Calculated properties

According to DFT-r2SCAN, Zn5Ga2Al4 [C2/m] has an average Bader volume of Zn of 17.4 Å³, an average Bader volume of Ga of 18.8 Å³ and an average Bader volume of Al of 15.2 Å³.
According to r2SCAN+rVV10, Na3BaYb2BiSb2 [Amm2] has a Na–Bi nearest-neighbor distance of 3.02 Å, a Na–Sb nearest-neighbor distance of 3.04 Å, an Yb–Bi nearest-neighbor distance of 3.34 Å and a Na–Ba nearest-neighbor distance of 3.48 Å.
At the DFT-r2SCAN level, CaAu2P [Cm] shows a lightness (L*) of 66, a redness (a*) of 0.00, a CIELAB b* of -18 and a chroma (C*_ab) of 18.
At the DFT-r2SCAN level, strontium metaborate (SrB2O4) [Pbcn] shows a B–O nearest-neighbor distance of 1.33 Å and a Sr–O nearest-neighbor distance of 2.52 Å.
According to DFT-r2SCAN, FrLa(SeO3)2 [C2/c] has a distance to the convex hull of 2 meV per atom, a ρ_calc of 5.37 g/cc and a heat of formation with spin-orbit effects included of -1.886 eV per atom.
At the DFT-r2SCAN level, K3EuV2O8 [P21/m] shows a B_0 of 47 GPa.
According to DFT-r2SCAN, SrYIr4 [F-43m] has a Re(ε) at 633 nm of -15 and an imaginary part of the dielectric function at 633 nm of 36.
At the DFT-HSE06 level, C16H16N2O10Zn [P1] shows a calculated minimum direct band gap of 4.11 eV and a calculated energy gap including spin-orbit interaction of 4.01 eV.
At the DFT-r2SCAN level, Fe5Ge [P-3m1] shows a reflectance dip wavelength of 420 nm and a dip reflectivity R_dip of 47 %.
At the r2SCAN+rVV10 shifted to the HSE06 gap level, RbInBiH [R3m] shows a refractive index in the long-wavelength limit of 3.32, an electronic contribution to the dielectric constant of 11.1, an index of refraction n for 589 nm light of 3.20, a Δn(λ → ∞) of 1.225, a birefringence at a wavelength of 589 nm of 0.668 and a direct absorption edge (α = 1 μm⁻¹) of 0.49 eV.
According to DFT-HSE06, CsBeVO4 [Pnma] has a calculated minimum direct band gap of 4.84 eV and a calculated energy gap including spin-orbit interaction of 4.84 eV.
According to r2SCAN+rVV10, AgBi2SbS5 [Cmc21] has an effective electron mass in the a direction of 0.18 mₑ, an electron effective mass along the c axis of 0.36 mₑ and an electron effective mass along b of 0.70 mₑ.
At the DFT-r2SCAN level, V12Rh3Pt [Pmmm] (remark: metallic, and in good metals electrons carry most of the heat) shows a Pugh's ratio B/G of 2.04, a longitudinal acoustic velocity of 6.71 km/s, a transverse wave speed c_T of 3.65 km/s, an average elastic wave velocity v_m of 4.07 km/s, a Debye temperature (Θ_D) of 510 K and a glass limit of κ_lat of 1.4 W m-1 K-1.
At the r2SCAN+U level, CsPuSnI6 [P312] shows an E_VBM − E_VBM(opposite spin) of 0.12 eV and a CBM offset between the two spin channels of 1.71 eV.
According to DFT-r2SCAN, the Mössbauer hyperfine parameters of 99Ru in Zr2RuIn [P2/m] has an isomer shift at Ru nuclei with respect to a metallic Ru absorber of 0.07 mm/s, a Ru Mössbauer quadrupole coupling constant e²qQ of 0.54 mm/s, a main component V_zz of the EFG tensor at Ru of 6.98 ×10²¹ V/m² and a η_Q(Ru) of 0.27.
At the DFT-r2SCAN level, In5GaS7 [P21/m] shows a ΔE(VB1–VB2) of 0.44 eV.
According to DFT-r2SCAN, La2MgAu4Sn3 [P-4m2] has an interband ε_2 at 3 eV of 13 and an interband ε_2 at 5 eV of 7.0.
At the r2SCAN+U level, BaCu3V2O8(OH)2 [P-1] shows a main component V_zz of the EFG tensor at Ba of -18.7 ×10²¹ V/m², a η_Q(Ba) of 0.10, a magnitude of the Ba quadrupole coupling constant of 107 MHz, a highest zero-field quadrupole resonance frequency of the Ba nuclei of 53.5 MHz, a main component V_zz of the EFG tensor at V of -1.17 ×10²¹ V/m² and a η_Q(V) of 0.55.
At the DFT-r2SCAN level, YNiAl5 [P4/mmm] shows a Bader partial charge averaged over Y sites of 1.27 e, a Bader partial charge averaged over Ni sites of -3.46 e and a Bader partial charge averaged over Al sites of 0.44 e.
According to DFT-r2SCAN, SrNi2In3 [Cmcm] has an average Bader volume of Sr of 21.0 Å³, an average Bader volume of Ni of 16.8 Å³ and an average Bader volume of In of 24.1 Å³.
At the DFT-r2SCAN level, InGaRhS4 [Imma] shows a Bader partial charge averaged over In sites of 1.44 e, a Bader partial charge averaged over Ga sites of 1.13 e, a Bader partial charge averaged over Rh sites of 0.56 e and a Bader partial charge averaged over S sites of -0.78 e.
According to DFT-r2SCAN, Sc5In2Si2 [Cmce] has a σ_abs/V for a small spherical nanoparticle in water at λ = 400–700 nm of 19 μm²/μm³ and a σ_abs/V for a small spherical nanoparticle in water at λ = 700–1350 nm of 6.1 μm²/μm³.
At the r2SCAN+rVV10 level, Tl2ZnSiTe4 [I-42m] shows a main component V_zz of the EFG tensor at Tl of -4.99 ×10²¹ V/m², a η_Q(Tl) of 0.06, a main component V_zz of the EFG tensor at Zn of -0.80 ×10²¹ V/m², a η_Q(Zn) of 0.00, a magnitude of the Zn quadrupole coupling constant of 2.37 MHz and a highest zero-field quadrupole resonance frequency of the Zn nuclei of 0.710 MHz.
At the r2SCAN+rVV10 level, RbRhPuS3 [P21/m] shows a centroid of the occupied Pu 5f PDOS (E_F = 0) of -1.23 eV, a S 3p orbital occupancy per atom of 4.5 and a centroid of the occupied S 3p PDOS (E_F = 0) of -3.47 eV.
At the r2SCAN+rVV10 level, ScGeTe3 [P21/m] shows a Sc 3d orbital occupancy per atom of 1.7, a centroid of the occupied Sc 3d PDOS (E_F = 0) of -1.93 eV, a Ge 4s orbital occupancy per atom of 1.7, a centroid of the occupied Ge 4s PDOS (E_F = 0) of -7.65 eV, a Ge 4p orbital occupancy per atom of 2.3 and a Te 5s orbital occupancy per atom of 1.8.
According to DFT-r2SCAN, uranium oxide selenide (UOSe) [P4/nmm] has a main component V_zz of the EFG tensor at O of 0.39 ×10²¹ V/m², a η_Q(O) of 0.00, a magnitude of the O quadrupole coupling constant of 0.242 MHz, a highest zero-field quadrupole resonance frequency of the O nuclei of 0.073 MHz, a main component V_zz of the EFG tensor at Se of -5.90 ×10²¹ V/m² and a η_Q(Se) of 0.00.
According to DFT-HSE06, RbMgCrCl6 [P312] has a magnitude of the largest Cr magnetic moment within atomic spheres of 2.77 μB.
At the DFT-r2SCAN level, Au5Si [Cm] shows a Bader partial charge averaged over Au sites of -0.20 e and a Bader partial charge averaged over Si sites of 1.00 e.
According to DFT-r2SCAN, BaMgSiS4 [P21/m] has a m_h* along b of 0.46 mₑ, a m_h* (2° from a*) of 6.8 mₑ and a hole effective mass at 2° from the c axis of 11 mₑ.
At the DFT-r2SCAN level, La2Ru2In [C2/c] shows a free-carrier plasma energy without interband screening of 2.29 eV, a lowest of the three principal unscreened plasma energies of 1.60 eV, a lowest bulk plasmon energy of 10.68 eV, a solar absorptivity of the opaque material of 44 %, a visible light transmittance of a 10 nm film of 18 % and a width of the photon-energy range with hyperbolic dispersion of 0.00 eV.
At the DFT-HSE06 level, CaCd4O5 [I4/m] shows a calculated minimum direct band gap of 2.59 eV and a calculated energy gap including spin-orbit interaction of 1.62 eV.
According to DFT-r2SCAN, Y3Au2Si4 [C2/m] has a ρλ along the worst axis of 27.5 ×10⁻¹⁶ Ω m².